Ba1 Ir1 P2 Rh1 in I-4m2, (100) surface, 7.8 Å film
functional: hybrid DFT (HSE06)
computed energy band gap: 0.0 eV

CsCl-type KF, (110) surface, 13.5 Å film
functional: DFT (PBEsol)
computed energy band gap: 4.8 eV
lab value: bulk KF (rocksalt, Fm-3m): band gap 10.9 eV (80 K, direct, Γ15(3/2)-Γ1 interband threshold, optical absorption)

Co3 Fe1 Sc2, (10-10) surface slab, about 8 Å thick (on the ordered crystal's own axes), with Nb for the outermost Sc
functional: hybrid DFT (HSE06)
computed energy band gap: 0.0 eV

Al1 Y1, (001) surface slab, about 11 Å thick, with Ga for the outermost Al
functional: hybrid DFT (HSE06)
computed energy band gap: 0.0 eV

Ag3 Cs1 Se2 in C2/m, (100) surface, 7.6 Å film
functional: hybrid DFT (HSE06)
computed energy band gap: 1.2 eV

La2 O7 Ti2, (110) surface slab, about 12 Å thick (on the ordered crystal's own axes), with Se for the outermost O
functional: HISS
computed energy band gap: 4.3 eV

VIr8, (110) film, about 11 Å thick ({100} on the underlying cubic axes), with Rh for the outermost Ir
functional: hybrid DFT (HSE06)
computed energy band gap: 0.0 eV

Ag2 Ca2 Ge2 La1 in R-3m, (11-20) surface, 4.6 Å film
functional: hybrid DFT (HSE06)
computed energy band gap: 0.0 eV

Co4 Ni1 Pt1 in P6/mmm, (11-20) surface, 8.0 Å film
functional: DFT (PBEsol)
computed energy band gap: 0.0 eV

Cr1 Nb4 Si3, (101) surface slab, about 9 Å thick
functional: hybrid DFT (HSE06)
computed energy band gap: 0.0 eV

Cl2 Ti1 in R3m
functional: HSE06+D3(BJ)
computed energy band gap: 1.3 eV

Al4 As3 Ga1 P2 in Imm2, (100) surface, 4.0 Å film
functional: hybrid DFT (HSE06)
computed energy band gap: 2.7 eV

Hf1 Sc2 Zn6 Zr3 in I4mm
functional: DFT (PBEsol)
computed energy band gap: 0.0 eV

LiInS2 in Pna21, (100) surface, 10.3 Å film
functional: hybrid DFT (HSE06)
computed energy band gap: 2.8 eV
lab value: bulk LiInS2 (orthorhombic, Pna21): band gap 3.57 eV (direct)

Cl4 Cs2 I2 Te1 in I4/mmm, (101) surface, 12.5 Å film
functional: DFT (PBEsol)
computed energy band gap: 2.0 eV

La2Ni2Sn in P4/mbm, (100) surface, 3.7 Å film
functional: hybrid DFT (HSE06)
computed energy band gap: 0.0 eV